Calculated properties

| Crystal | Space group | Functional | Mean plasma frequency [eV] |
|---|---|---|---|
| SbTeSe3 | P21/m | r2SCAN+rVV10, from the Fermi surface | 2.88 |
| Heusler SnNi$_2$Mg | - | r2SCAN+rVV10, from the Fermi surface | 6.58 |
| Y$_4$AsTe$_3$ | Cmmm, no. 65 | r2SCAN, from the Fermi surface | 3.13 |
| strontium niobium oxide Sr$_2$Nb$_5$O$_9$ | P4/mmm, no. 123 | r2SCAN, from the Fermi surface | 3.09 |
| calcium sulfide Ca$_4$S$_3$ | I$\bar{4}$3d, no. 220 | r2SCAN+rVV10, from the Fermi surface | 1.58 |
| platinum indium telluride Pt$_2$InTe$_3$ | P$\bar{3}$m1, no. 164 | r2SCAN+rVV10, from the Fermi surface | 3.00 |
| Na$_2$N$_2$F | R$\bar{3}$m, no. 166 | r2SCAN+rVV10, from the Fermi surface | 2.33 |
| Pt-Ag-Ga compound Pt$_2$AgGa | P4/mmm, no. 123 | r2SCAN, from the Fermi surface | 6.96 |
| strontium nickel germanide SrNiGe$_2$ | Cmcm, no. 63 | r2SCAN, from the Fermi surface | 4.49 |
| zirconium iridium germanide ZrIrGe | Pnma, no. 62 | r2SCAN, from the Fermi surface | 2.90 |
| NbZrSrBaO$_6$ | F$\bar{4}$3m, no. 216 | r2SCAN, from the Fermi surface | 3.46 |
| potassium iridium oxide KIr$_2$O$_6$ | P$\bar{3}$1m, no. 162 | r2SCAN, from the Fermi surface | 1.02 |